Simulation summary

Q: What does r2SCAN+rVV10 give for the (100) surface of Co2AuTe4 (Fd-3m) (no spin)?
A: The surface energy is 0.81 J/m2.

Task: estimate the r2SCAN meta-GGA result for C₈TaZr₇ (Fm3̄m, no. 225).
Answer: surface energy of the lowest termination of the easiest face 1.65 J/m² and work function of the lowest termination of the easiest face 3.79 eV